Calculated properties

crystal  system  functional  remark  mean length of the B atom's bonds to the host (in the second atomic layer (a fourfold site next to one cation)) [Å]
clean InP(001)-(2×4) with surface heterodimers  neutral B atom on In's site, surface cell area 2.77 nm²  r2SCAN+rVV10  includes a rearrangement of the surface  1.95